Simulation summary

[optB88-vdW//r2SCAN+rVV10] a-Si3N4 with an areal density of 4.3 per nm² for NH2 and 4.3 per nm² for NH, tetrakis(dimethylamido)hafnium adsorbed on a full inhibitor layer of butanal (bound by butanal → C4H8O*; 0.9 per nm²), surface cell area 1.16 nm² (remark: not checked against measurements; one patch of a glass that a learned potential made; the slab has a lower form): adsorption energy for molecular (undissociated) adsorption, negative if favorable = -1.28 eV
[HSE06-D3(BJ)//r2SCAN+rVV10] amorphous SiO2 with 4.1 OH per nm², bis(ethylcyclopentadienyl)ruthenium adsorbed on a full inhibitor layer of methanesulfonic acid (bound by MeSO3H + OH* → CH3SO3* + H2O; 3.4 per nm²), less one molecule per cell,, 1.45 nm² cell (remark: not checked against measurements; one patch of a glass that a learned potential made; the slab has a lower form): adsorption energy for molecular (undissociated) adsorption, negative if favorable = -0.95 eV
[optB88-vdW//r2SCAN+rVV10] a-Ta2O5 (4.7 OH/nm²), tricarbonyl(trimethylenemethane)ruthenium adsorbed on a full inhibitor layer of bis(dimethylamino)dimethylsilane (bound by SiMe2(NMe2)2 + H* → SiC4H12N* + C2H7N; 3.1 per nm²), less one molecule per cell,, surface cell area 1.27 nm² (remark: not checked against measurements; one patch of a glass that a learned potential made; the slab has a lower form): adsorption energy for molecular (undissociated) adsorption, negative if favorable = -0.70 eV
[rev-vdW-DF2//r2SCAN+rVV10] hydroxylated (-111) surface of monoclinic ZrO2, with 4.5 bridging OH groups per nm², tricarbonyl(trimethylenemethane)ruthenium adsorbed on a full inhibitor layer of acetylacetone (enol) (bound by Hacac + OH* → C5H7O2* + H2O; 3.0 per nm²), surface cell area 1.33 nm² (remark: not checked against measurements): adsorption energy for molecular (undissociated) adsorption, negative if favorable = -0.42 eV